DFT results

Task: estimate the DFT (r2SCAN) result for Mn at the fcc Rh Σ5 (310)[001] symmetric tilt GB (most open Rh substitutional site, solute coverage 1/0.91 nm⁻²) (remark: this method missed its lab check).
Answer: segregation energy ΔE_seg from a bulk Rh substitutional site (negative if bound) -0.15 eV